Task: estimate the HSE06 hybrid DFT result for TaNiB (tantalum nickel boride) in Cmcm (geometry optimized at the r²SCAN level, axis convention c < a < b).
Answer: Sharvin conductance per unit area through the (001) plane 0.442 ×10¹⁵ S/m², Sharvin conductance per unit area through the (100) plane 0.477 ×10¹⁵ S/m², Sharvin conductance per unit area through the (010) plane 0.231 ×10¹⁵ S/m², Sharvin conductance per unit area through the (110) plane 0.470 ×10¹⁵ S/m², Sharvin conductance per unit area through the (101) plane 0.455 ×10¹⁵ S/m² and Sharvin conductance per unit area through the (011) plane 0.432 ×10¹⁵ S/m²

Task: estimate the r2SCAN meta-GGA result for intermetallic YCd₃ in Fm-3m (geometry optimized at the r²SCAN level).
Answer: Sharvin conductance per unit area through the (001) plane 0.452 ×10¹⁵ S/m², Sharvin conductance per unit area through the (110) plane 0.480 ×10¹⁵ S/m² and Sharvin conductance per unit area through the (111) plane 0.515 ×10¹⁵ S/m²

Q: What does LAK give for WC-type NbN (geometry optimized at the r²SCAN level)?
A: The Sharvin conductance per unit area through the (0001) plane is 0.0444 ×10¹⁵ S/m², the Sharvin conductance per unit area through the (10-10) plane is 0.0606 ×10¹⁵ S/m², the Sharvin conductance per unit area through the (11-20) plane is 0.0606 ×10¹⁵ S/m² and the Sharvin conductance per unit area through the (10-11) plane is 0.0548 ×10¹⁵ S/m².

Task: estimate the HSE06 hybrid DFT result for Cr3Si-type Mo₃Si (geometry optimized at the r²SCAN level).
Answer: Sharvin conductance per unit area through the (001) plane 0.809 ×10¹⁵ S/m², Sharvin conductance per unit area through the (110) plane 0.764 ×10¹⁵ S/m² and Sharvin conductance per unit area through the (111) plane 0.765 ×10¹⁵ S/m²

Q: What does DFT (PBEsol) give for intermetallic Y₃Ru in Pnma (geometry optimized at the r²SCAN level, axis convention c < a < b)?
A: The Sharvin conductance per unit area through the (001) plane is 0.218 ×10¹⁵ S/m², the Sharvin conductance per unit area through the (100) plane is 0.187 ×10¹⁵ S/m², the Sharvin conductance per unit area through the (010) plane is 0.224 ×10¹⁵ S/m², the Sharvin conductance per unit area through the (110) plane is 0.204 ×10¹⁵ S/m², the Sharvin conductance per unit area through the (101) plane is 0.206 ×10¹⁵ S/m² and the Sharvin conductance per unit area through the (011) plane is 0.221 ×10¹⁵ S/m².

Q: What does r2SCAN with spin–orbit coupling give for Sr₃Al₂Si₂ (strontium aluminum silicide) in Immm (relaxed using the r2SCAN functional, a the shortest axis and c the longest)?
A: The Sharvin conductance per unit area through the (111) plane is 0.225 ×10¹⁵ S/m².

Q: What does LAK give for intermetallic LaCu₂ in P6/mmm (geometry optimized at the r²SCAN level)?
A: The Sharvin conductance per unit area through the (0001) plane is 0.504 ×10¹⁵ S/m², the Sharvin conductance per unit area through the (10-10) plane is 0.686 ×10¹⁵ S/m², the Sharvin conductance per unit area through the (11-20) plane is 0.710 ×10¹⁵ S/m² and the Sharvin conductance per unit area through the (10-11) plane is 0.642 ×10¹⁵ S/m².

Task: estimate the TASK result for beta-AlLi in Fd-3m (remark: not checked against measurements).
Answer: Sharvin conductance per unit area through the (001) plane 0.0657 ×10¹⁵ S/m², Sharvin conductance per unit area through the (110) plane 0.0678 ×10¹⁵ S/m², Sharvin conductance per unit area through the (111) plane 0.0690 ×10¹⁵ S/m² and orientation-averaged ballistic conductance per unit area 0.0678 ×10¹⁵ S/m²

Q: What does LAK give for Cu (remark: not checked against measurements)?
A: The Sharvin conductance per unit area through the (001) plane is 1.10 ×10¹⁵ S/m², the Sharvin conductance per unit area through the (110) plane is 1.17 ×10¹⁵ S/m², the Sharvin conductance per unit area through the (111) plane is 1.11 ×10¹⁵ S/m² and the orientation-averaged ballistic conductance per unit area is 1.14 ×10¹⁵ S/m².

Q: What does LAK give for intermetallic SrZn₂ in Imma (at the r2SCAN equilibrium geometry, lattice constants ordered a < c < b)?
A: The Sharvin conductance per unit area through the (001) plane is 0.377 ×10¹⁵ S/m², the Sharvin conductance per unit area through the (100) plane is 0.374 ×10¹⁵ S/m², the Sharvin conductance per unit area through the (010) plane is 0.389 ×10¹⁵ S/m², the Sharvin conductance per unit area through the (110) plane is 0.377 ×10¹⁵ S/m², the Sharvin conductance per unit area through the (101) plane is 0.382 ×10¹⁵ S/m² and the Sharvin conductance per unit area through the (011) plane is 0.382 ×10¹⁵ S/m².

Q: What does HSE06 hybrid DFT give for δ-Al₃Ni₂ (remark: not checked against measurements)?
A: The Sharvin conductance per unit area through the (0001) plane is 0.449 ×10¹⁵ S/m², the Sharvin conductance per unit area through the (10-10) plane is 0.596 ×10¹⁵ S/m², the Sharvin conductance per unit area through the (11-20) plane is 0.587 ×10¹⁵ S/m², the Sharvin conductance per unit area through the (10-11) plane is 0.567 ×10¹⁵ S/m² and the orientation-averaged ballistic conductance per unit area is 0.555 ×10¹⁵ S/m².

Q: What does r2SCAN meta-GGA give for intermetallic Nb₂Be₁₇ in R-3m (geometry optimized at the r²SCAN level)?
A: The Sharvin conductance per unit area through the (0001) plane is 0.516 ×10¹⁵ S/m², the Sharvin conductance per unit area through the (10-10) plane is 0.483 ×10¹⁵ S/m², the Sharvin conductance per unit area through the (11-20) plane is 0.481 ×10¹⁵ S/m² and the Sharvin conductance per unit area through the (10-11) plane is 0.500 ×10¹⁵ S/m².

Task: estimate the HSE06 hybrid DFT result for Y2CuGe6 in Amm2 (r2SCAN structure, axes b < a < c).
Answer: Sharvin conductance per unit area through the (111) plane 0.311 ×10¹⁵ S/m²

Task: estimate the DFT (PBEsol) result for KAu4Sn6 in Fddd (r2SCAN structure, axes a < b < c).
Answer: Sharvin conductance per unit area through the (001) plane 0.169 ×10¹⁵ S/m², Sharvin conductance per unit area through the (100) plane 0.321 ×10¹⁵ S/m², Sharvin conductance per unit area through the (010) plane 0.338 ×10¹⁵ S/m², Sharvin conductance per unit area through the (110) plane 0.328 ×10¹⁵ S/m², Sharvin conductance per unit area through the (101) plane 0.309 ×10¹⁵ S/m² and Sharvin conductance per unit area through the (011) plane 0.324 ×10¹⁵ S/m²

Q: What does r2SCAN meta-GGA give for intermetallic ZrBi in Cmcm (relaxed using the r2SCAN functional, a the shortest axis and c the longest)?
A: The Sharvin conductance per unit area through the (111) plane is 0.239 ×10¹⁵ S/m².

Task: estimate the HSE06 hybrid DFT result for Ni2TiIn in Fm-3m (r2SCAN structure) (remark: the lattice has imaginary phonons at 295 K in one or more functionals).
Answer: Sharvin conductance per unit area through the (001) plane 0.615 ×10¹⁵ S/m², Sharvin conductance per unit area through the (110) plane 0.676 ×10¹⁵ S/m² and Sharvin conductance per unit area through the (111) plane 0.715 ×10¹⁵ S/m²

Q: What does r2SCAN with spin–orbit coupling give for Li2AuIn in F-43m (remark: not checked against measurements)?
A: The Sharvin conductance per unit area through the (001) plane is 0.750 ×10¹⁵ S/m², the Sharvin conductance per unit area through the (110) plane is 0.737 ×10¹⁵ S/m², the Sharvin conductance per unit area through the (111) plane is 0.755 ×10¹⁵ S/m² and the orientation-averaged ballistic conductance per unit area is 0.747 ×10¹⁵ S/m².

Task: estimate the r2SCAN with spin–orbit coupling result for CaCu4In in F-43m (r2SCAN structure).
Answer: Sharvin conductance per unit area through the (001) plane 0.598 ×10¹⁵ S/m², Sharvin conductance per unit area through the (110) plane 0.650 ×10¹⁵ S/m² and Sharvin conductance per unit area through the (111) plane 0.644 ×10¹⁵ S/m²

Q: What does r2SCAN meta-GGA give for orthorhombic V₂C (at the r2SCAN equilibrium geometry, lattice constants ordered a < c < b)?
A: The Sharvin conductance per unit area through the (001) plane is 0.418 ×10¹⁵ S/m², the Sharvin conductance per unit area through the (100) plane is 0.410 ×10¹⁵ S/m², the Sharvin conductance per unit area through the (010) plane is 0.311 ×10¹⁵ S/m², the Sharvin conductance per unit area through the (110) plane is 0.379 ×10¹⁵ S/m², the Sharvin conductance per unit area through the (101) plane is 0.418 ×10¹⁵ S/m² and the Sharvin conductance per unit area through the (011) plane is 0.372 ×10¹⁵ S/m².

Q: What does DFT (PBEsol) give for CaNi12B6 in R-3m (r2SCAN structure)?
A: The Sharvin conductance per unit area through the (0001) plane is 0.536 ×10¹⁵ S/m², the Sharvin conductance per unit area through the (10-10) plane is 0.524 ×10¹⁵ S/m², the Sharvin conductance per unit area through the (11-20) plane is 0.510 ×10¹⁵ S/m² and the Sharvin conductance per unit area through the (10-11) plane is 0.525 ×10¹⁵ S/m².

Task: estimate the LAK result for intermetallic YPdIn in P-62m (geometry optimized at the r²SCAN level).
Answer: Sharvin conductance per unit area through the (0001) plane 0.585 ×10¹⁵ S/m², Sharvin conductance per unit area through the (10-10) plane 0.308 ×10¹⁵ S/m², Sharvin conductance per unit area through the (11-20) plane 0.313 ×10¹⁵ S/m² and Sharvin conductance per unit area through the (10-11) plane 0.565 ×10¹⁵ S/m²

Task: estimate the LAK result for 1T-Ta2CS2 in P-3m1 (r2SCAN structure) (remark: without dispersion, so weakly bound layers or chains may lie too far apart).
Answer: Sharvin conductance per unit area through the (0001) plane 0.0628 ×10¹⁵ S/m², Sharvin conductance per unit area through the (10-10) plane 0.473 ×10¹⁵ S/m², Sharvin conductance per unit area through the (11-20) plane 0.477 ×10¹⁵ S/m² and Sharvin conductance per unit area through the (10-11) plane 0.452 ×10¹⁵ S/m²

Q: What does DFT (PBEsol) give for intermetallic HfBe₂ in P6/mmm (remark: not checked against measurements; the lattice has imaginary phonons at 295 K in one or more functionals)?
A: The Sharvin conductance per unit area through the (0001) plane is 0.944 ×10¹⁵ S/m², the Sharvin conductance per unit area through the (10-10) plane is 0.708 ×10¹⁵ S/m², the Sharvin conductance per unit area through the (11-20) plane is 0.721 ×10¹⁵ S/m², the Sharvin conductance per unit area through the (10-11) plane is 0.880 ×10¹⁵ S/m² and the orientation-averaged ballistic conductance per unit area is 0.819 ×10¹⁵ S/m².

Task: estimate the RPBE result for fluorite-type Ga₂Au (remark: not checked against measurements).
Answer: Sharvin conductance per unit area through the (001) plane 0.684 ×10¹⁵ S/m², Sharvin conductance per unit area through the (110) plane 0.717 ×10¹⁵ S/m², Sharvin conductance per unit area through the (111) plane 0.740 ×10¹⁵ S/m² and orientation-averaged ballistic conductance per unit area 0.715 ×10¹⁵ S/m²

Task: estimate the r2SCAN meta-GGA result for CaRh₂Si₂ (calcium rhodium silicide) in I4/mmm (geometry optimized at the r²SCAN level).
Answer: Sharvin conductance per unit area through the (001) plane 0.529 ×10¹⁵ S/m², Sharvin conductance per unit area through the (100) plane 0.422 ×10¹⁵ S/m², Sharvin conductance per unit area through the (110) plane 0.417 ×10¹⁵ S/m², Sharvin conductance per unit area through the (101) plane 0.439 ×10¹⁵ S/m² and Sharvin conductance per unit area through the (111) plane 0.424 ×10¹⁵ S/m²

Task: estimate the HSE06 hybrid DFT result for D022 Al3Ta in I4/mmm (r2SCAN structure).
Answer: Sharvin conductance per unit area through the (001) plane 0.0974 ×10¹⁵ S/m², Sharvin conductance per unit area through the (100) plane 0.102 ×10¹⁵ S/m², Sharvin conductance per unit area through the (110) plane 0.0997 ×10¹⁵ S/m², Sharvin conductance per unit area through the (101) plane 0.105 ×10¹⁵ S/m² and Sharvin conductance per unit area through the (111) plane 0.102 ×10¹⁵ S/m²

Task: estimate the LAK result for bcc Sr (geometry optimized at the r²SCAN level).
Answer: Sharvin conductance per unit area through the (001) plane 0.326 ×10¹⁵ S/m², Sharvin conductance per unit area through the (110) plane 0.310 ×10¹⁵ S/m² and Sharvin conductance per unit area through the (111) plane 0.308 ×10¹⁵ S/m²

Task: estimate the r2SCAN meta-GGA result for HfSb in Cmcm (r2SCAN structure, axes a < b < c).
Answer: Sharvin conductance per unit area through the (111) plane 0.274 ×10¹⁵ S/m²

Task: estimate the HSE06 hybrid DFT result for Li2AgSn in Fm-3m (r2SCAN structure) (remark: the lattice has imaginary phonons at 295 K in one or more functionals).
Answer: Sharvin conductance per unit area through the (001) plane 0.671 ×10¹⁵ S/m², Sharvin conductance per unit area through the (110) plane 0.703 ×10¹⁵ S/m² and Sharvin conductance per unit area through the (111) plane 0.713 ×10¹⁵ S/m²

Task: estimate the LAK result for TiRhSi (titanium rhodium silicide) in Pnma (r2SCAN cell and atomic positions, with c > a > b).
Answer: Sharvin conductance per unit area through the (111) plane 0.487 ×10¹⁵ S/m²

Q: What does r2SCAN meta-GGA give for PtCuAsS₂ in Cmc2₁ (at the r2SCAN equilibrium geometry, lattice constants ordered a < c < b) (remark: its Fermi surface is small, so slight doping could change this greatly; it has a gap, or nearly one, in some functional, so may be no metal)?
A: The Sharvin conductance per unit area through the (111) plane is 0.0204 ×10¹⁵ S/m².

Q: What does LAK give for KZrS₂ (potassium zirconium sulfide) in R-3m (geometry optimized at the r²SCAN level) (remark: the lattice has imaginary phonons at 295 K in one or more functionals)?
A: The Sharvin conductance per unit area through the (0001) plane is 0.118 ×10¹⁵ S/m², the Sharvin conductance per unit area through the (10-10) plane is 0.472 ×10¹⁵ S/m², the Sharvin conductance per unit area through the (11-20) plane is 0.466 ×10¹⁵ S/m² and the Sharvin conductance per unit area through the (10-11) plane is 0.466 ×10¹⁵ S/m².